{"compound": "amorphous In-Zn mixed oxide with a molar In-to-Zn ratio of 1:5", "system": "In atom (bonded to 6 O; 3.20 Å from the defect) at interstitial H (charge +1; as a hydroxyl; nearest metals Zn at 2.3 Å, Zn at 2.4 Å, Zn at 2.5 Å, Zn at 2.6 Å and Zn at 3.1 Å)", "method": "HSE06 on r2SCAN geometries", "remark": "such values missed their lab check, which had only other elements; a learned potential made the glass", "¹¹⁵In C_Q [MHz]": -256}
{"compound": "amorphous phase of In-Ga-Zn-O with 2:3:1 cation stoichiometry", "system": "In atom (bonded to 6 O; 2.76 Å from the defect) at interstitial H (charge +1; as a hydroxyl; nearest metals Ga at 2.4 Å, Ga at 2.5 Å, Ga at 2.6 Å, In at 2.8 Å and Zn at 2.8 Å)", "method": "LAK on r2SCAN geometries", "remark": "such values missed their lab check, which had only other elements; a learned potential made the glass", "¹¹⁵In C_Q [MHz]": -240}
{"compound": "amorphous phase of In-Ga-Zn-O with 2:1:3 cation stoichiometry", "system": "In atom (bonded to 5 O at 2.09 to 2.19 Å), defect-free, quenched sample 7", "method": "r²SCAN", "remark": "such values missed their lab check, which had only other elements; a learned potential made the glass", "¹¹⁵In C_Q [MHz]": 147, "asymmetry parameter of the nuclear quadrupole interaction": 0.66}
{"compound": "amorphous phase of In-Ga-Zn-O with 5:1:6 cation stoichiometry", "system": "In atom (bonded to 5 O; to 6 O without the defect; 2.65 Å from the defect) at an O vacancy (charge 0; the missing O was bonded to 1 In, 1 Ga and 2 Zn; nearest metals Ga at 1.4 Å, Zn at 1.6 Å, Zn at 1.7 Å, In at 2.7 Å and Zn at 3.3 Å)", "method": "r²SCAN", "remark": "such values missed their lab check, which had only other elements; a learned potential made the glass", "¹¹⁵In C_Q [MHz]": 182, "asymmetry parameter of the nuclear quadrupole interaction": 0.88}
{"compound": "amorphous In-Zn mixed oxide with a molar In-to-Zn ratio of 5:1", "system": "In atom (bonded to 5 O; to 6 O without the defect; 3.34 Å from the defect) at interstitial H (charge -1; as a hydroxyl; nearest metals In at 2.7 Å, In at 2.7 Å, In at 2.9 Å, In at 3.3 Å and In at 3.3 Å)", "method": "HSE06 on r2SCAN geometries", "remark": "such values missed their lab check, which had only other elements; a learned potential made the glass; metals trap two of the electrons, and in HSE06 such forms are almost never as stable as charge +1; includes a lasting rearrangement of the glass", "¹¹⁵In C_Q [MHz]": -263}
{"compound": "amorphous In-Ga-Zn oxide (In:Ga:Zn = 3:1:2)", "system": "In atom (with a share of the trapped electrons; neighbours O at 2.18, 2.25, 2.26, 2.36 and 2.43 Å; nearest metal Zn at 2.84 Å; 1.83 Å from the defect) at an O vacancy (charge 0; the missing O was bonded to 1 In and 2 Zn; nearest metals Zn at 1.7 Å, Zn at 1.8 Å, In at 1.8 Å, In at 3.2 Å and Ga at 3.5 Å)", "method": "HSE06 on r2SCAN geometries", "remark": "such values missed their lab check, which had only other elements; a learned potential made the glass", "¹¹⁵In C_Q [MHz]": -298, "asymmetry parameter of the nuclear quadrupole interaction": 0.08}
{"compound": "amorphous In-Ga-Zn oxide (In:Ga:Zn = 4:1:1)", "system": "In atom (bonded to 6 O; 3.59 Å from the defect) at an O vacancy holding one H (charge -1; as H on metal; the missing O was bonded to 3 In and 1 Zn; nearest metals In at 1.9 Å, Zn at 2.2 Å, In at 2.3 Å, In at 2.5 Å and Ga at 3.2 Å)", "method": "r²SCAN", "remark": "such values missed their lab check, which had only other elements; a learned potential made the glass; it may ionize in a larger cell; metals trap two of the electrons, and in HSE06 such forms are almost never as stable as charge +1", "¹¹⁵In C_Q [MHz]": 195, "asymmetry parameter of the nuclear quadrupole interaction": 0.34}
{"compound": "amorphous In-Zn mixed oxide with a molar In-to-Zn ratio of 2:1", "system": "In atom (neighbours O at 2.05, 2.09, 2.10, 2.14 and 2.40 Å; nearest metal Zn at 2.95 Å; 3.5 Å from the defect) at interstitial H (charge +1; as a hydroxyl; nearest metals Zn at 2.4 Å, In at 2.6 Å, In at 2.8 Å, In at 2.8 Å and In at 3.4 Å)", "method": "r²SCAN", "remark": "such values missed their lab check, which had only other elements; a learned potential made the glass; includes a lasting rearrangement of the glass", "¹¹⁵In C_Q [MHz]": -250, "asymmetry parameter of the nuclear quadrupole interaction": 0.62}
{"compound": "amorphous In-Ga oxide (In:Ga = 2:1)", "system": "In atom (bonded to 6 O; 3.13 Å from the defect) at an O vacancy (charge 0; the missing O was bonded to 2 In and 1 Ga; nearest metals Ga at 1.6 Å, In at 2.0 Å, In at 2.6 Å, In at 3.1 Å and In at 3.4 Å)", "method": "HSE06 on r2SCAN geometries", "remark": "such values missed their lab check, which had only other elements; a learned potential made the glass", "¹¹⁵In C_Q [MHz]": 270}
{"compound": "amorphous-phase In2O3", "system": "In atom (bonded to 6 O; 3.09 Å from the defect) at interstitial H (charge -1; as a hydroxyl; nearest metals In at 2.3 Å, In at 2.7 Å, In at 2.7 Å, In at 2.8 Å and In at 3.1 Å)", "method": "r²SCAN", "remark": "such values missed their lab check, which had only other elements; a learned potential made the glass; it may ionize in a larger cell; metals trap two of the electrons, and in HSE06 such forms are almost never as stable as charge +1; includes a lasting rearrangement of the glass", "¹¹⁵In C_Q [MHz]": -319, "asymmetry parameter of the nuclear quadrupole interaction": 0.26}
{"compound": "amorphous In-Ga-Zn oxide (In:Ga:Zn = 3:2:1)", "system": "In atom (bonded to 5 O; 3.55 Å from the defect) at an O vacancy (charge +2; the missing O was bonded to 1 In and 2 Ga; nearest metals Ga at 1.7 Å, In at 2.3 Å, Ga at 2.9 Å, Ga at 3.0 Å and In at 3.5 Å)", "method": "HSE06 on r2SCAN geometries", "remark": "such values missed their lab check, which had only other elements; a learned potential made the glass", "¹¹⁵In C_Q [MHz]": -317}
{"compound": "amorphous In-Ga-Zn oxide (In:Ga:Zn = 5:1:3)", "system": "In atom (bonded to 5 O; 3.28 Å from the defect) at an O vacancy (charge 0; the missing O was bonded to 2 In, 1 Ga and 1 Zn; nearest metals In at 1.7 Å, In at 1.9 Å, Zn at 2.6 Å, Ga at 3.2 Å and Ga at 3.3 Å)", "method": "LAK on r2SCAN geometries", "remark": "such values missed their lab check, which had only other elements; a learned potential made the glass", "¹¹⁵In C_Q [MHz]": 202}
{"compound": "amorphous In-Ga mixed oxide with a molar In-to-Ga ratio of 1:1", "system": "In atom (neighbours O at 2.05, 2.08, 2.17 and 2.24 Å; H at 1.75 Å; nearest metal Ga at 3.14 Å; 1.75 Å from the defect) at an O vacancy with one H 3.4 Å away (charge -1; as H on metal; the missing O was bonded to 3 In and 1 Ga; the metals nearest to the vacant site are In at 1.5 Å, In at 2.0 Å, Ga at 2.2 Å, In at 3.3 Å and Ga at 3.6 Å)", "method": "HSE06 on r2SCAN geometries", "remark": "such values missed their lab check, which had only other elements; a learned potential made the glass; metals trap two of the electrons, and in HSE06 such forms are almost never as stable as charge +1", "¹¹⁵In C_Q [MHz]": -240, "asymmetry parameter of the nuclear quadrupole interaction": 0.52}
{"compound": "amorphous phase of In-Ga-Zn-O with 2:1:2 cation stoichiometry", "system": "In atom (bonded to 6 O; 3.89 Å from the defect) at an O vacancy (charge 0; the missing O was bonded to 1 In and 3 Zn; nearest metals Zn at 1.5 Å, In at 1.9 Å, Zn at 2.3 Å, Zn at 2.5 Å and Zn at 3.7 Å)", "method": "HSE06 on r2SCAN geometries", "remark": "such values missed their lab check, which had only other elements; a learned potential made the glass; the sign means little, as η is near 1", "¹¹⁵In C_Q [MHz]": 138}
{"compound": "amorphous In-Zn mixed oxide with a molar In-to-Zn ratio of 1:2", "system": "In atom (bonded to 6 O at 2.16 to 2.51 Å), defect-free, quenched sample 3", "method": "HSE06 on r2SCAN geometries", "remark": "such values missed their lab check, which had only other elements; a learned potential made the glass", "¹¹⁵In C_Q [MHz]": 176}
{"compound": "amorphous In-Zn mixed oxide with a molar In-to-Zn ratio of 1:1", "system": "In atom (bonded to 5 O; 3.68 Å from the defect) at interstitial H (charge +1; as a hydroxyl; nearest metals In at 2.6 Å, Zn at 2.6 Å, In at 2.6 Å, In at 2.7 Å and In at 3.2 Å)", "method": "r²SCAN", "remark": "such values missed their lab check, which had only other elements; a learned potential made the glass", "¹¹⁵In C_Q [MHz]": 285, "asymmetry parameter of the nuclear quadrupole interaction": 0.31}
{"compound": "amorphous In-Ga-Zn oxide (In:Ga:Zn = 1:2:1)", "system": "In atom (bonded to 6 O; 2.91 Å from the defect) at an O vacancy holding one H (charge +1; as H on metal; the missing O was bonded to 1 In and 2 Ga; nearest metals Ga at 1.6 Å, Ga at 2.8 Å, In at 2.8 Å, In at 2.9 Å and Zn at 3.2 Å)", "method": "LAK on r2SCAN geometries", "remark": "such values missed their lab check, which had only other elements; a learned potential made the glass", "¹¹⁵In C_Q [MHz]": 219}
{"compound": "amorphous In-Ga mixed oxide with a molar In-to-Ga ratio of 1:2", "system": "In atom (bonded to 5 O at 2.02 to 2.22 Å), defect-free, quenched sample 3", "method": "HSE06 on r2SCAN geometries", "remark": "such values missed their lab check, which had only other elements; a learned potential made the glass", "¹¹⁵In C_Q [MHz]": 354}
{"compound": "amorphous phase of In-Ga-Zn-O with 3:1:1 cation stoichiometry", "system": "In atom (bonded to 5 O; 3.35 Å from the defect) at interstitial H (charge -1; as H on metal; nearest metals In at 1.9 Å, In at 2.0 Å, Zn at 2.7 Å, Ga at 2.9 Å and In at 3.4 Å)", "method": "LAK on r2SCAN geometries", "remark": "such values missed their lab check, which had only other elements; a learned potential made the glass; usually not the lowest form at this charge", "¹¹⁵In C_Q [MHz]": 153}
{"compound": "amorphous In-Ga oxide (In:Ga = 3:1)", "system": "In atom (bonded to 4 O; to 5 O without the defect; 2.99 Å from the defect) at interstitial H (charge -1; as a hydroxyl; nearest metals In at 2.5 Å, In at 2.6 Å, In at 2.8 Å, In at 3.0 Å and In at 3.3 Å)", "method": "r²SCAN", "remark": "such values missed their lab check, which had only other elements; a learned potential made the glass; it may ionize in a larger cell; metals trap two of the electrons, and in HSE06 such forms are almost never as stable as charge +1", "¹¹⁵In C_Q [MHz]": -121, "asymmetry parameter of the nuclear quadrupole interaction": 0.67}
{"compound": "amorphous phase of In-Ga-Zn-O with 10:1:1 cation stoichiometry", "system": "In atom (bonded to 5 O; 3.78 Å from the defect) at an O vacancy holding one H (charge +1; as H on metal; the missing O was bonded to 1 In, 1 Ga and 1 Zn; nearest metals Ga at 1.8 Å, Zn at 2.0 Å, In at 2.2 Å, In at 3.3 Å and In at 3.7 Å)", "method": "HSE06 on r2SCAN geometries", "remark": "such values missed their lab check, which had only other elements; a learned potential made the glass; the structure isn't a minimum in HSE06", "¹¹⁵In C_Q [MHz]": -201}
{"compound": "amorphous phase of In-Ga-Zn-O with 1:1:4 cation stoichiometry", "system": "In atom (with a share of the trapped electrons; neighbours O at 2.08, 2.15, 2.24, 2.41 and 2.48 Å; nearest metal Ga at 2.58 Å; 1.77 Å from the defect) at an O vacancy with one H 4.2 Å away (charge -1; as H on metal; the missing O was bonded to 1 In and 3 Zn; the metals nearest to the vacant site are Ga at 1.5 Å, In at 1.8 Å, Zn at 2.5 Å, Zn at 2.6 Å and Zn at 3.3 Å)", "method": "LAK on r2SCAN geometries", "remark": "such values missed their lab check, which had only other elements; a learned potential made the glass; metals trap two of the electrons, and in HSE06 such forms are almost never as stable as charge +1", "¹¹⁵In C_Q [MHz]": 340, "asymmetry parameter of the nuclear quadrupole interaction": 0.89}
{"compound": "amorphous phase of In-Ga-Zn-O with 1:3:2 cation stoichiometry", "system": "In atom (bonded to 6 O; 3.80 Å from the defect) at an O vacancy (charge +2; the missing O was bonded to 1 In, 2 Ga and 1 Zn; nearest metals In at 2.1 Å, Zn at 2.3 Å, Ga at 2.4 Å, Ga at 2.4 Å and In at 2.8 Å)", "method": "LAK on r2SCAN geometries", "remark": "such values missed their lab check, which had only other elements; a learned potential made the glass", "¹¹⁵In C_Q [MHz]": 48}
{"compound": "amorphous phase of In-Ga-Zn-O with 1:4:1 cation stoichiometry", "system": "In atom (with a share of the trapped electrons; neighbours O at 2.23, 2.24, 2.28, 2.36 and 2.45 Å; nearest metal Zn at 2.61 Å; 3.31 Å from the defect) at interstitial H (charge -1; as a hydroxyl; nearest metals Ga at 2.3 Å, Ga at 2.5 Å, Ga at 2.5 Å, Ga at 2.9 Å and In at 3.3 Å)", "method": "r²SCAN", "remark": "such values missed their lab check, which had only other elements; a learned potential made the glass; metals trap two of the electrons, and in HSE06 such forms are almost never as stable as charge +1; includes a lasting rearrangement of the glass", "¹¹⁵In C_Q [MHz]": -317, "asymmetry parameter of the nuclear quadrupole interaction": 0.33}